Within r2SCAN, the (111) surface of Ca2YIr4Ge4 [I-42m] is found to have a surface energy of 1.48 J/m².

trigonal Ge5Te6 [P-3m1] was studied in r2SCAN+rVV10, where its formation energy equals -0.03 eV per atom.

Within HSE06, rhombohedral ScAl(BO3)2 [R-3] is found to have a net magnetic moment of 0.00 μB per atom.

Within r2SCAN, hexagonal La3MnFeS7 [P63] is found to have a free path beyond which half of the heat is carried at 300 K by the Boltzmann equation in r2SCAN of 46.2 nm and a share of the heat-carrying phonons' scattering that is by four-phonon collisions at 300 K by the Boltzmann equation in r2SCAN of 6.1 %.

Within r2SCAN, MgGaO(BO3) [Pnma] is found to have a net magnetic moment of 0.00 μB per atom.

tetragonal BeHgGe2As4 [I-4] was studied in r2SCANh, where its volume equals 22.2 Å³ per atom.

Within phonons alone in r2SCAN, at 300 K, rhombohedral Zr2CN [R-3m] is found to have a mean free path of electrons at 300 K in r2SCAN of 8.7 nm.

Within HSEsol, rhombohedral Al4SnS8 [R3m] is found to have a volume of 19.0 Å³ per atom.